Computed values

Compound  Space group  Functional  Volume [Å³ per atom]
NiCo₂  I4/mmm, No. 139  PET-OMat-S (machine-learned potential)  11
SrCaCu4O6  Pmm2  SevenNet-0 (machine-learned potential)  13
BeNaP  P4/nmm, No. 129  r2SCAN+D4  16
Au₃K₃As₂  R3̄m, No. 166  LAK  30
LiNaSeO₄  I4̄, No. 82  SevenNet-0 (machine-learned potential)  16
Co2IrNi3GeSi5  Pmm2  DFT (r2SCAN)  12
Fe₄Ti₃ZrH₄  Fmm2, No. 42  DFT (PBEsol)  10
PbAl₂Br₆  R3, No. 146  r2SCAN+D3(BJ)  33